Computed values

When an O atom (bonded to 3 In; 3.98 Å from the defect) at interstitial H (charge +1; as a hydroxyl; nearest metals Zn at 2.6 Å, Zn at 2.6 Å, In at 2.8 Å, In at 2.9 Å and Ga at 3.2 Å) in amorphous InGaZnO4 of low density (5.24 g/cm³) is calculated with LAK on r2SCAN geometries (remark: such values missed their lab check; a learned potential made the glass), the electric quadrupole coupling constant C_Q of the O-17 nucleus is 5.31 MHz.
When an O atom (bonded to 1 In and 3 Zn; 2.77 Å from the defect) at an O vacancy holding one H (charge -1; as H on metal; the missing O was bonded to 3 In and 1 Zn; nearest metals In at 1.9 Å, Zn at 2.3 Å, In at 2.3 Å, In at 2.5 Å and In at 3.7 Å) in amorphous indium gallium zinc oxide with an atomic ratio of In:Ga:Zn = 5:1:3 is calculated with LAK on r2SCAN geometries (remark: such values missed their lab check; a learned potential made the glass; it may ionize in a larger cell; metals trap two of the electrons, and in HSE06 such forms are almost never as stable as charge +1), the electric quadrupole coupling constant C_Q of the O-17 nucleus is 2.75 MHz.
When an O atom (of a hydroxyl; neighbours Zn at 2.03 Å (which has 4 O), Zn at 2.05 Å (5 O), In at 2.26 Å (5 O); H at 0.979 Å; 0.98 Å from the defect) at interstitial H (charge +1; as a hydroxyl; nearest metals Zn at 2.3 Å, Zn at 2.4 Å, Zn at 2.4 Å, In at 2.5 Å and Ga at 3.0 Å) in amorphous indium gallium zinc oxide with an atomic ratio of In:Ga:Zn = 4:2:3 is calculated with LAK on r2SCAN geometries (remark: such values missed their lab check; a learned potential made the glass), the electric quadrupole coupling constant C_Q of the O-17 nucleus is -5.69 MHz and the ηQ is 0.28.
We ran DFT (r2SCAN) on an O atom (bonded to 3 Zn; 2.75 Å from the defect) at interstitial H (charge +1; as a hydroxyl; nearest metals In at 2.6 Å, In at 2.7 Å, Zn at 2.7 Å, Zn at 2.8 Å and Zn at 3.0 Å) in amorphous indium gallium zinc oxide with an atomic ratio of In:Ga:Zn = 2:1:2 (remark: such values missed their lab check; a learned potential made the glass) and found that its electric quadrupole coupling constant C_Q of the O-17 nucleus is 2.96 MHz and its ηQ is 0.13.
We ran DFT (r2SCAN) on an O atom (bonded to 1 In and 2 Ga; to 2 In and 1 Ga without the defect; 1.48 Å from the defect) at an O vacancy (charge +2; the missing O was bonded to 1 In and 2 Ga; nearest metals Ga at 2.0 Å, In at 2.4 Å, Ga at 2.6 Å, Zn at 2.6 Å and In at 3.2 Å) in amorphous indium gallium zinc oxide with an atomic ratio of In:Ga:Zn = 1:2:1 (remark: such values missed their lab check; a learned potential made the glass; includes a lasting rearrangement of the glass) and found that its electric quadrupole coupling constant C_Q of the O-17 nucleus is 5.39 MHz and its ηQ is 0.35.
We ran DFT (r2SCAN) on an O atom (bonded to 1 In and 2 Ga; 3.98 Å from the defect) at an O vacancy holding one H (charge +1; as H on metal; the missing O was bonded to 1 Ga and 3 Zn; nearest metals Ga at 1.7 Å, Zn at 2.1 Å, Zn at 2.1 Å, Zn at 2.3 Å and Ga at 3.0 Å) in amorphous indium gallium zinc oxide with an atomic ratio of In:Ga:Zn = 1:3:2 (remark: such values missed their lab check; a learned potential made the glass) and found that its electric quadrupole coupling constant C_Q of the O-17 nucleus is 4.80 MHz and its ηQ is 0.67.
We ran HSE06 on r2SCAN geometries on an O atom (bonded to 2 In and 2 Zn; 3.77 Å from the defect) at an O vacancy holding one H (charge -1; as H on metal; the missing O was bonded to 2 Ga and 2 Zn; nearest metals Ga at 1.3 Å, Zn at 1.8 Å, Zn at 2.0 Å, Zn at 3.1 Å and Ga at 3.6 Å) in amorphous indium gallium zinc oxide with an atomic ratio of In:Ga:Zn = 1:3:6 (remark: such values missed their lab check; a learned potential made the glass; metals trap two of the electrons, and in HSE06 such forms are almost never as stable as charge +1; includes a lasting rearrangement of the glass) and found that its electric quadrupole coupling constant C_Q of the O-17 nucleus is 3.37 MHz.
When an O atom (bonded to 2 In, 1 Ga and 1 Zn; 3.61 Å from the defect) at interstitial H (charge -1; as a hydroxyl; nearest metals Zn at 2.3 Å, Zn at 2.4 Å, Ga at 2.7 Å, Zn at 2.7 Å and Ga at 2.7 Å) in amorphous In-Ga-Zn oxide (In:Ga:Zn = 2:2:1) is calculated with HSE06 on r2SCAN geometries (remark: such values missed their lab check; a learned potential made the glass; the structure isn't a minimum in HSE06; metals trap two of the electrons, and in HSE06 such forms are almost never as stable as charge +1), the electric quadrupole coupling constant C_Q of the O-17 nucleus is -1.98 MHz.